Rb2PbCdF6 in Fm-3m, cubic; r²SCAN; formation energy: -2.68 eV atom⁻¹
Cs2Tl3OsO6 in C2/m, monoclinic; r²SCAN; formation energy: -1.16 eV atom⁻¹
LaAgOS in P4bm, tetragonal; r²SCAN; formation energy: -2.23 eV atom⁻¹
Na3Sr2EuBiAs2 in Amm2, orthorhombic; r2SCAN+rVV10; formation energy: -0.99 eV atom⁻¹
CaLuCuSeS2 in Cmcm, orthorhombic; r²SCAN; formation energy: -1.80 eV atom⁻¹
TiFeNi6 in P4/mmm; r²SCAN; formation energy: -0.26 eV atom⁻¹
K2LiTaSe4 in Fddd, orthorhombic; r2SCAN+rVV10; formation energy: -1.27 eV atom⁻¹
Sr3Pb3Cu3O8Cl in Pm, monoclinic; r2SCAN+rVV10; formation energy: -1.76 eV atom⁻¹